{"compound": "AcOCl", "space_group": "P4/nmm", "system": "(100) surface, 6.3 Å film", "method": "PBEsol", "theoretical Eg (direct) [eV]": 3.794}
{"compound": "SrCuBiSe3", "space_group": "P21/m", "method": "optB88-vdW", "effective mass of electrons [m0]": 0.26}